{"formula": "HZO (HfZrO4)", "sg": "Pc, monoclinic", "case": "Al-C pair (Al_{Hf}–C_{O}), polar orthorhombic phase, Hf and Zr in alternate (001) planes, charge +3, at a 3-fold site of O, C1 symmetry, local vibrational mode: the 2nd highest of 3, an asymmetric O-C-O stretch", "xc": "HSE06 at r2SCAN's lattice", "remark": "its lab check passed, but had no case like this", "harmonic frequency [1/cm]": 1342}
{"formula": "bare Ru(0001)", "case": "band of the rock of CH3 bonded to Al (the higher in wavenumber of 2 such; one mode per cell) at the reacting site after the step AlMe2(OiPr) → AlMe(OiPr)* + Me*, 1.0 nm² cell", "xc": "PBEsol", "remark": "such values missed their lab check in r2SCAN+rVV10; the product may have lower forms", "harmonic vibrational frequency [1/cm]": 642}
{"formula": "wurtzite zinc oxide", "case": "Cu-Si pair (Cu_{Zn}–Si_{Zn}), charge +1, C1 symmetry, local vibrational mode: the highest of 6, mainly a stretch of O-Si", "xc": "r2SCAN", "remark": "its lab check passed, but had no case like this", "harmonic frequency [1/cm]": 904, "harmonic vibrational frequency with silicon-30 substituted for the defect's silicon-28 atom [1/cm]": 892, "harmonic vibrational frequency with ¹⁸O substituted for ¹⁶O at an O site 1.63 Å from the defect Si atom [1/cm]": 877}
{"formula": "α-cristobalite SiO2(101) surface with 4.9 single silanol groups per nm²", "case": "band of the rock of CH3 bonded to Si (mixed with the antisymmetric Si-C stretch of CH3 bonded to Si; the 2nd highest in wavenumber of 3 such; 2 modes per cell) at the reacting site before the step O-SiMe3* + ZnEt2 → O-ZnEt* + SiMe3Et (earlier: SiMe3(NMe2) binds at O-H and loses NMe2 as HNMe2), simulation cell of 1.6 nm²", "xc": "rev-vdW-DF2", "remark": "such values missed their lab check in r2SCAN+rVV10", "intensity-weighted mean harmonic frequency [1/cm]": 748}
{"formula": "bare Mo(110)", "case": "band of the Mo-O stretch of O bonded to C and three Mo (mixed with the skeletal bend at Mo bonded to 10 Mo and O; the lower in wavenumber of 2 such; one mode per cell) at the reacting site before the step OMe* + H* → MeOH (earlier: MeOH dissociates at a bond to H), 1.1 nm² cell", "xc": "rev-vdW-DF2", "remark": "such values missed their lab check in r2SCAN+rVV10", "harmonic vibrational frequency [1/cm]": 318}
{"formula": "bare Cu(110)", "case": "band of the symmetric C-H stretch of CH3 bonded to Si (3 modes per cell) at the reacting site after the step SiMe3(NMe2) → SiMe3* + NMe2*, 1.1 nm² cell", "xc": "PBEsol", "remark": "such values missed their lab check in r2SCAN+rVV10; the product may have lower forms", "intensity-weighted mean harmonic frequency [1/cm]": 2912}
{"formula": "β-Si3N4(0001) functionalized with NH2 at 6.0/nm² and NH at 6.0/nm²", "case": "band of the Si-C stretch of CH3 bonded to Si (the lower in wavenumber of 2 such; one mode per cell) at the reacting site after the step N-H* + SiMe2(NMe2)2 → N-SiMe(NMe2)2* + CH4, simulation cell of 1.5 nm²", "xc": "rev-vdW-DF2", "remark": "such values missed their lab check in r2SCAN+rVV10; the product may have lower forms", "harmonic vibrational frequency [1/cm]": 695}
{"formula": "zinc-blende aluminum arsenide", "case": "C-vacancy pair (C_{As}–V_{As}), charge 0, Cs symmetry, local vibrational mode: the 3rd highest of 11 found about its light atoms, mainly a stretch of Al-C", "xc": "r2SCAN", "remark": "the defect has a further local mode, which wasn't calculated", "harmonic frequency [1/cm]": 579, "harmonic frequency calculated in the 64-atom host supercell with one k-point [1/cm]": 576, "harmonic wavenumber ν̃ with the defect's carbon-12 atom replaced by carbon-13 [1/cm]": 561}
{"formula": "hydroxylated monoclinic HfO2(-111), with 2.3 terminal OH and 2.3 bridging OH per nm²", "case": "band of the Mo-O stretch of OH bonded to Hf and Mo (one mode per cell) at the reacting site after the step O-MoF5* + H2O → O-MoF4(OH)* + HF (earlier: MoF6 binds at O-H and loses F as HF), 1.3 nm² cell", "xc": "r2SCAN+rVV10", "remark": "such values missed their lab check in r2SCAN+rVV10; other bonds also changed, which the equation doesn't show; the product may have lower forms", "harmonic vibrational frequency [1/cm]": 502}
{"formula": "2H-WS2", "sg": "P63/mmc", "case": "vacancy of W next to interstitial H, 2H polytype, at the measured lattice, charge -2, Cs symmetry, local vibrational mode: the 2nd highest of 3, a bend or wag of H across its bond to S", "xc": "PBEsol", "harmonic frequency [1/cm]": 666}
{"formula": "c-indium oxide", "case": "Ge-Si pair (Ge_{In}–Si_{In}), charge +2, C1 symmetry, local vibrational mode: the 2nd highest of 5 found about its light atoms, mainly a stretch of O-Si", "xc": "r2SCAN", "remark": "its lab check passed, but had no case like this", "harmonic frequency [1/cm]": 775, "harmonic vibrational frequency with silicon-30 substituted for the defect's silicon-28 atom [1/cm]": 767, "harmonic vibrational frequency with ¹⁸O substituted for ¹⁶O at an O site 1.69 Å from the defect Si atom [1/cm]": 752}
{"formula": "pristine (0001) facet of alpha-Al2O3", "case": "band of the C-H stretch of CH3 bonded to N (the lower in wavenumber of 2 such; 4 modes per cell) at the reacting site after the step SiMe2(NMe2)2 → SiMe2(NMe2)* + NMe2*, simulation cell of 1.4 nm²", "xc": "PBEsol", "remark": "such values missed their lab check in r2SCAN+rVV10; other bonds also changed, which the equation doesn't show; the product may have lower forms", "intensity-weighted mean harmonic frequency [1/cm]": 2829}
{"formula": "a-InGaZnO4 surface at a coverage of 6.9 OH/nm²", "case": "band of the antisymmetric Si-Cl stretch of Cl bonded to Si (3 modes per cell) at the reacting site before the step O-Si(SiCl3)Cl2* + H2O → O-Si(SiCl3)Cl(OH)* + HCl (earlier: Si2Cl6 binds at O-H and loses Cl as HCl; SiCl3 = trichlorosilyl), simulation cell of 1.2 nm²", "xc": "rev-vdW-DF2", "remark": "such values missed their lab check in r2SCAN+rVV10; one small patch, and a learned potential made the glass", "intensity-weighted mean harmonic frequency [1/cm]": 549}
{"formula": "monoclinic ZrO2", "sg": "P21/c", "case": "N on O's site next to Sc on Zr's site, charge +4, at a 3-fold site of O, C1 symmetry, local vibrational mode: the 2nd highest of 2", "xc": "PBEsol at r2SCAN's lattice", "remark": "its lab check passed, but had no case like this; the structure may be metastable in r2SCAN", "harmonic frequency calculated in the 72-atom host supercell with one k-point [1/cm]": 876}
{"formula": "rhombohedral lanthanum aluminate", "sg": "R-3c, rhombohedral", "case": "Mg-N pair (Mg_{Al}–N_{O}), charge +2, C1 symmetry, further mode above the host's phonon bands: the highest of 3, largest on an O with 2 Al and 2 La as neighbours", "xc": "r2SCAN", "harmonic frequency [1/cm]": 853}
{"formula": "otherwise H-covered Si(001)-2×1", "case": "band of the rock of GeH2 bonded to two Ge (mixed with the rock of GeH3 bonded to Ge; one mode per cell) at the reacting site after the step Ge2H6(g) → Ge2H5* + H* (at the two atoms of one dimer (bare Ge and bare Ge)), 2.4 nm² cell", "xc": "PBEsol", "remark": "the product may have lower forms", "harmonic vibrational frequency [1/cm]": 304}
{"formula": "C-type yttrium oxide", "case": "Ge-Si pair (Ge_{Y}–Si_{Y}), charge +2, C1 symmetry, local vibrational mode: the highest of 4 found about its light atoms, mainly a stretch of O-Si", "xc": "RPBE at r2SCAN's lattice", "remark": "its lab check passed, but had no case like this", "harmonic frequency [1/cm]": 807}
{"formula": "uncovered (111) face of aluminum", "case": "band of the Ru-C stretch of C bonded to O and Ru (mixed with the skeletal bend at C bonded to three C and Ru; skeletal bend at Ru bonded to three Al and six C; one mode per cell) at the reacting site after the step Ru(dmbd)(CO)3 → Ru(dmbd)(CO)2* + CO* (dmbd = 2,3-dimethylbutadiene), simulation cell of 1.1 nm²", "xc": "rev-vdW-DF2", "remark": "such values missed their lab check in r2SCAN+rVV10; the product may have lower forms", "harmonic vibrational frequency [1/cm]": 448}
{"formula": "clean Si0.75Ge0.25(001)-2×1", "case": "band of the bend of SiH bonded to three Si (2 modes per cell) at the reacting site after the step AsH3(g) → AsH2* + H* (at the two atoms of one dimer (bare Si and bare Si)), 2.4 nm² cell", "xc": "r2SCAN+rVV10", "remark": "the product may have lower forms", "intensity-weighted mean harmonic frequency [1/cm]": 625, "harmonic wavenumber with deuterium substituted for hydrogen [1/cm]": 463}
{"formula": "4H-silicon carbide", "case": "Mg replacing Si next to vanadium replacing Si, 4H polytype, charge +1, Cs symmetry, local vibrational mode: the 2nd highest of 4, mostly of atoms other than the defect's Mg, in a phonon gap", "xc": "RPBE at r2SCAN's lattice", "remark": "its lab check passed, but had no case like this", "harmonic frequency [1/cm]": 655}
{"formula": "2H-tungsten diselenide", "sg": "P63/mmc, hexagonal", "case": "P-vacancy pair (P_{Se}–V_{Se}), 2H polytype, at the measured lattice, charge -1, C1 symmetry, local vibrational mode: the highest of 3", "xc": "PBEsol", "harmonic frequency [1/cm]": 367}
{"formula": "zinc-blende ZnS", "sg": "F-43m, cubic", "case": "vacancy-H pair (V_{S}–H_{i}), charge +1, C2v symmetry, local vibrational mode: the 3rd highest of 3, a bend or wag of H across its bonds to Zn and Zn", "xc": "HSE06 at r2SCAN's lattice", "harmonic frequency calculated in the 64-atom host supercell with one k-point [1/cm]": 616}
{"formula": "diamond-cubic germanium", "sg": "Fd-3m, cubic", "case": "S-O pair (S_{Ge}–O_{i}), at the measured lattice, charge +2, Cs symmetry, local vibrational mode: the highest of 3, an asymmetric Ge-O-Ge stretch", "xc": "r2SCAN", "harmonic frequency [1/cm]": 839, "harmonic frequency calculated in the 64-atom host supercell with one k-point [1/cm]": 857, "harmonic LVM frequency with the defect's ¹⁶O replaced by ¹⁸O [1/cm]": 796}
{"formula": "wurtzite BeO", "sg": "P63mc", "case": "B on Be's site next to interstitial H, charge -4, C1 symmetry, local vibrational mode: the 2nd highest of 2, a bend or wag of H across its bond to B", "xc": "PBEsol at r2SCAN's lattice", "remark": "the structure may be metastable in r2SCAN", "harmonic frequency [1/cm]": 1156}